DFT results

[r²SCAN] SrIr2O6 (#62): density = 8.44 g/cm³, energy above competing phases = 29 meV/atom, cohesive energy = 5.06 eV/atom, states at Fermi level = 0.53 per eV per atom